Simulation summary

We ran PBEsol on Cd₃ZnHgSeTe₄ (C222, orthorhombic) (remark: doubtful: it includes the strain energy of another functional's geometry) and found that its energy of mixing from Cd3Hg2SeTe4 and Cd3Zn2SeTe4 in the I-4m2 structure is 0.090 meV/atom.